formula  space group  case  experiment  method  calculated bandgap energy [eV]
SiC  P63/mmc  -  SiC (6H): band gap = 3.03 eV (indirect; same value listed for 0 K and room temperature)  HSE06  1.41
Ge5Si  P3m1  at 1 GPa  -  GFN1-xTB (tight binding)  0.20